Simulation summary

PBEsol ΔSCF on r²SCAN+rVV10 geometries run on hydroxylated α-cristobalite SiO2(101) (single silanols, 4.9 OH/nm²), Si atom (in C4H11NSi; bonded to N and 2 C, and to O of the surface) of the adsorbed product of the step O-SiMe2(NMe2)* + H → O-SiMe2(NMeCH2)* + H2 (earlier: SiMe2(NMe2)2 binds at O-H and loses NMe2 as HNMe2), coverage 0.61 per nm² (remark: not checked against measurements; the product may have lower forms) finished: Si 2p3/2 core-level shift (CLS) referenced to Si with 2 N and 2 C bonded neighbours in an isolated SiMe2(NMe2)2 molecule = 1.06 eV
r2SCAN run on BaTiO3 (P4mm), tetragonal perovskite structure, in tension along [001], other stresses relaxed (remark: in r2SCAN the structure is unstable, or nearly so, even before it's strained; the structure may change to another form before the highest stress) finished: transverse strain perpendicular to the loading direction and to [100] at 42.5% tensile strain = -7.1 %, transverse strain perpendicular to the loading direction and to [100] at 45% tensile strain = -7.3 %, transverse strain perpendicular to the loading direction and to [100] at 47.5% tensile strain = -7.4 %, transverse strain perpendicular to the loading direction and to [100] at 50% tensile strain = -7.5 %, transverse strain perpendicular to the loading direction and to [100] at 52.5% tensile strain = -7.3 %, transverse strain perpendicular to the loading direction and to [100] at 53.6% tensile strain = -7.2 %
DD-r²SCAN run on wurtzite GaN (P63mc), Sb on N's site, net spin 1 μB at charge +3 and 2 μB at charge +2 (remark: the spin is unsure; one vibration describes it poorly; such barriers missed their lab check, and real ones can be far lower) finished: classical e⁻ capture barrier (CCD curve crossing, q_initial = +3) = 0.92 eV, classical hole trapping barrier from configuration-coordinate potential energy curves, defect charge +2 before capture = 0.14 eV
r²SCAN+rVV10 run on Ru(0001) slab with an ordered (2×2) overlayer of O adatoms in threefold hcp positions (¼ monolayer), Hf atom (in C11H13Hf; bonded to 11 C, and to O of the surface) of reacted HfCp2Me2 (split into C11H13Hf (on O) and CH3 (on Ru)), coverage 0.99 per nm² (remark: other products may be lower) finished: smallest bond length d(Hf–C) = 2.27 Å, longest Hf–C bond length = 2.56 Å, adsorbate–surface Hf–O bond length = 2.08 Å, vertical distance above the highest heavy atom of the adsorbate-free surface = 2.1 Å
r²SCAN+rVV10 run on HCOOH on a hydroxylated hexagonal La2O3(0001) slab with 10.0 surface OH per nm², coverage 0.83 per nm², intact (remark: one of several forms of this termination; the surface is metastable, as it has a lower form; at best metastable, as a reacted form is lower in r2SCAN+rVV10; a bond of the surface opens) finished: net atoms-in-molecules (Bader) charge on the adsorbate = -0.30 e, ΔE_vac on adsorption = 0.36 eV
r²SCAN ΔSCF on r²SCAN+rVV10 geometries run on (OH + H)/Si(100)-(2×1) (one pair per dimer, all OH on one side of the row), O atom (bonded to 2 Si of the surface) of reacted MeSO3H (split into CH4O2S (with no bond to the surface) and O (on Si)), coverage 0.85 per nm² (remark: not checked against measurements; other products may be lower) finished: O 1s core-level shift vs. S-bonded O in gaseous MeSO3H = -2.70 eV, initial-state part of the O 1s shift (relative to O bonded to S in gaseous MeSO3H) = -0.04 eV, final-state (screening) part of the O 1s shift (relative to O bonded to S in gaseous MeSO3H) = -2.66 eV
ωB97M-V/SMD//B3LYP-D4 with no outer waters run on [Si(C2H3O2)(OH)3]⁰(aq), tetrahedral, singlet, ligand bound by 1 carboxyl O; ligand, in any protonation state: acetate finished: Wiberg bond order between silicon and the coordinated carboxyl oxygen = 0.61, minimum Si–OH Wiberg bond order = 0.77, maximum silicon–hydroxide bond order (Wiberg) = 0.78
HSE06 run on GaAs, hydrogen interstitial (H_i), charge 0, spin 1/2, about C3v symmetry, nucleus: As with 1 H at 1.71 Å and 3 Ga at 2.42 Å, with the most spin (remark: this charge is never the stable one; the isotropic part lacks core polarization; in a test radical the isotropic part was over 25% off the all-electron value) finished: arsenic-75 hyperfine tensor eigenvalue with the smallest absolute value = 99.1 MHz, principal HFCC A(⁷⁵As), intermediate in magnitude = 99.1 MHz, ⁷⁵As A-tensor principal value A3 (ordered by increasing magnitude) = 496 MHz